Simulation summary

Compound  Space group  System  Method  Result
orthorhombic GaCo5Y5  #63  (011) surface plane, Y termination above YCo2  r2SCAN  workfunction 2.74 eV
spinel zinc thioindate  -  (211) surface plane, a half-occupied layer of InS2 termination above ZnInS2, from the bulk band edges  r2SCAN  VBM depth below vacuum 7.38 eV